formula  case  method  remark  result
SiMe3(NH2) adsorbed on α-cristobalite SiO2(101) with 4.9 single silanols per nm²  molecular adsorption, coverage 0.61 nm⁻²  r2SCAN+rVV10  -  slab deformation energy 0.32 eV; E_def(adsorbate) 0.05 eV; interaction energy of the deformed adsorbate and surface -1.26 eV; E_ads,nl (nonlocal dispersion part of the adsorption energy) -0.26 eV
SiHMe3 adsorbed on bare TiN(111), ending in Ti  molecular adsorption, coverage 1.08 nm⁻²  r2SCAN+rVV10  the slab's magnetism is unchecked; the slab's magnetism is probably much exaggerated; at best metastable, as a reacted form is lower in r2SCAN+rVV10  slab deformation energy 0.01 eV; E_def(adsorbate) 0.25 eV; interaction energy of the deformed adsorbate and surface -1.28 eV; E_ads,nl (nonlocal dispersion part of the adsorption energy) -0.43 eV
CH4 on am-Al2O3 with a surface OH concentration of 7.2×10¹⁴ cm⁻²  molecular adsorption, coverage 0.90 nm⁻²  r2SCAN+rVV10  one small patch, and a learned potential made the glass; the surface is metastable, as it has a lower form  slab deformation energy 0.00 eV; E_def(adsorbate) 0.00 eV; interaction energy of the deformed adsorbate and surface -0.22 eV; E_ads,nl (nonlocal dispersion part of the adsorption energy) -0.12 eV; change in zero-point energy upon adsorption 0.03 eV; highest harmonic vibrational frequency of the adsorbate 3139 cm-1
SiMe3Cl adsorbed on 4H-SiC(0001), with one OH on each top Si atom  molecular adsorption, coverage 1.02 nm⁻²  r2SCAN+rVV10  an idealized termination  slab deformation energy 0.03 eV; E_def(adsorbate) 0.01 eV; interaction energy of the deformed adsorbate and surface -0.43 eV; E_ads,nl (nonlocal dispersion part of the adsorption energy) -0.29 eV